DFT results

melt-quenched amorphous InGaZnO4 (quench rate 270 K/ps), O atom (neighbours Zn at 1.89 Å (which has 4 O), Zn at 1.95 Å (5 O), In at 2.02 Å (5 O); 3.09 Å from the defect) at an O vacancy (charge +2; the missing O was bonded to 1 In, 1 Ga and 2 Zn; nearest metals In at 2.4 Å, Zn at 2.4 Å, Ga at 2.6 Å, Zn at 3.0 Å and Zn at 3.2 Å); r2SCAN (remark: not checked against measurements; a learned potential made the glass; without the cell's charged background, about 0.2 eV higher per unit of positive charge; with the core hole its sign may differ); O 1s BE shift (initial state only) vs. mean O BE of the defect-free film: -0.88 eV; defect-induced initial-state shift in the O 1s binding energy of the same atom: 0.37 eV